the gas-phase reaction CoF2 → CoF + F was studied in PBE0-D3(BJ), where its bond dissociation enthalpy at 298 K equals 521.8 kJ/mol and its reaction entropy at 298 K and 1 bar equals 130 J/(mol K).